Simulation summary

Q: What does MACE-MPA-0 (machine-learned potential) give for RuCoSi2 (P21) (-1% biaxial strain in the (001) plane)?
A: The cell volume per atom is 11.9 Å3/atom.

Task: estimate the MACE-MPA-0 (machine-learned potential) result for SrPbTi2O6 (No. 107).
Answer: cell volume per atom 12.7 Å3/atom